Calculations on a single V adatom on Ta(110) with r²SCAN+rVV10 yield a dTS(ad–Ta), shortest, lowest-barrier hop of 2.54 Å, a height above the topmost atom of the clean surface at the saddle point of the lowest-barrier hop of 2.00 Å, a q_Bader at the saddle point of the easiest hop of 0.15 e and an adatom local spin magnetic moment, magnitude, by Hirshfeld analysis at the saddle of the minimum-barrier hop of 2.83 μ_B.